Task: estimate the ωB97M-V/SMD//B3LYP-D4 with no outer waters result for [Hg(C2H3O2)(H2O)3]⁺(aq) (roughly trigonal bipyramidal, singlet, ligand bound by 2 carboxyl O; ligand, in any protonation state: acetate).
Answer: HOMO energy level (E_HOMO) -10.437 eV, E_LUMO (possibly a diffuse state) -0.370 eV, solvation free energy (continuum model) -353.4 kJ/mol and dipole moment in the center-of-mass frame 11.92 D

Q: What does ωB97M-V/SMD//B3LYP-D4 with no outer waters give for the aqueous species FeCl(H2O)5²⁺ (octahedral, S = 5/2)?
A: The HOMO energy level (E_HOMO) is -11.366 eV, the E_LUMO (possibly a diffuse state) is -2.360 eV, the solvation free energy (continuum model) is -972.2 kJ/mol and the dipole moment in the center-of-mass frame is 13.90 D.

Q: What does ωB97M-V/SMD//B3LYP-D4 with no outer waters give for the aqueous [MoO2(C4H3O5)(OH)]²⁻ ion (distorted octahedral, singlet, ligand bound by 1 alcohol O and 2 carboxyl O; ligand, in any protonation state: L-malate)?
A: The HOMO energy level (E_HOMO) is -9.565 eV, the E_LUMO (possibly a diffuse state) is 0.598 eV, the solvation free energy (continuum model) is -769.6 kJ/mol and the dipole moment in the center-of-mass frame is 4.57 D.

Task: estimate the ωB97M-V/SMD//B3LYP-D4 with no outer waters result for the triply charged cation [Au(C6H5N3)(H2O)3]³⁺ in water (square planar, singlet, ligand bound by 1 ring N, protonated at ring N; ligand, in any protonation state: benzotriazole).
Answer: HOMO energy level (E_HOMO) -9.799 eV, E_LUMO (possibly a diffuse state) -2.935 eV, solvation free energy (continuum model) -1858.0 kJ/mol and dipole moment in the center-of-mass frame 10.36 D

Q: What does ωB97M-V/SMD//B3LYP-D4 with no outer waters give for [Sc(HO2)(OH)(H2O)4]⁺(aq) (distorted pentagonal bipyramidal, singlet, ligand bound by 1 O and 1 OH, protonated at coordinated O; ligand, in any protonation state: peroxide)?
A: The HOMO energy level (E_HOMO) is -10.192 eV, the E_LUMO (possibly a diffuse state) is 0.431 eV, the solvation free energy (continuum model) is -449.7 kJ/mol and the dipole moment in the center-of-mass frame is 18.62 D.

Q: What does ωB97M-V/SMD//B3LYP-D4 with no outer waters give for aqueous [Au(NH3)(OH)(H2O)2]²⁺ (square planar, singlet)?
A: The HOMO energy level (E_HOMO) is -11.526 eV, the E_LUMO (possibly a diffuse state) is -1.707 eV, the solvation free energy (continuum model) is -1008.4 kJ/mol and the dipole moment in the center-of-mass frame is 8.50 D.

Task: estimate the ωB97M-V/SMD//B3LYP-D4 with no outer waters result for aqueous [Cd(NH2OH)2(H2O)5]²⁺ (distorted pentagonal bipyramidal, singlet, ligand bound by 1 O on N and 1 amine N, protonated at O on N and amine N; ligand, in any protonation state: hydroxylamine).
Answer: HOMO energy level (E_HOMO) -10.261 eV, E_LUMO (possibly a diffuse state) 0.332 eV, solvation free energy (continuum model) -881.4 kJ/mol and dipole moment in the center-of-mass frame 7.96 D

Task: estimate the ωB97M-V/SMD//B3LYP-D4 with no outer waters result for aqueous [WO2(H3SiO4)2(H2O)2] (distorted octahedral, singlet, ligand bound by 2 O, protonated at O ×6; ligand, in any protonation state: silicate).
Answer: HOMO energy level (E_HOMO) -10.719 eV, E_LUMO (possibly a diffuse state) 0.455 eV, solvation free energy (continuum model) -231.3 kJ/mol and electric dipole moment 23.39 D